DFT results

1. AuHfTi in P-3m1, trigonal, at the lattice parameters of TiNbAu: r2SCAN resistivity times mean free path, ρλ (along c) 9.858 10⁻¹⁶ Ω m²
2. CNRu2Ti2 in Pm, monoclinic: r2SCAN energy of formation -0.62 eV/atom
3. Cs2HfSe3 in Cmcm: HSE06 calculated smallest direct gap 2.453 eV
4. C2TaTi3 in R-3m, rhombohedral: MACE-MPA-0 (machine-learned potential) lowest optical phonon at the zone centre (negative if imaginary) 129.6 cm⁻¹
5. CdCu3O6Zn2 in P3m1, trigonal: PBEsol+D3 (remark: doubtful) net moment 0.00 μB/atom
6. ordered Sr0.25Ca0.75S in P4/mmm, tetragonal, uniaxial strain ε = +0.75% along [110]: r2SCAN calculated smallest direct gap 2.834 eV
7. BMg3N3 in P4/mmm, tetragonal: r2SCAN lowest optical phonon at the zone centre (negative if imaginary) 152.3 cm⁻¹
8. MoN3Sc in Ama2, orthorhombic: PBEsol hole mass (harmonic mean over directions) 0.680 m_e, shear modulus (Hill average) 61.20 GPa, Young's modulus (Hill average) 160.8 GPa, Poisson's ratio (Hill average) 0.314, longitudinal speed of sound in a polycrystal 6.908 km/s
9. In5Sr in P6/mmm, hexagonal, [11-20], [0001] shear strain component = +3.38%: HSE06 lowest optical phonon at the zone centre (negative if imaginary) 38.79 cm⁻¹
10. Hf3P4Ta in P3m1, trigonal: PBEsol density of states within about 0.2 eV of the Fermi level 0.327 states/eV per atom, shear modulus (Hill average) 96.73 GPa, Young's modulus (Hill average) 242.8 GPa, elastic constant C11 250.4 GPa, elastic constant C12 107.8 GPa, elastic constant C13 124.0 GPa
11. CdSe3TeZn3 in P3m1, trigonal, uniaxial strain ε = +0.75% along [11-20]: optPBE-vdW energy relative to the unstrained cell 0.151 meV/atom, uniaxial stress, positive in tension 0.323 GPa
12. As2CrHf in P-3m1, trigonal, under biaxial strain of +2% in the (0001) plane: WC net moment 0.00 μB/atom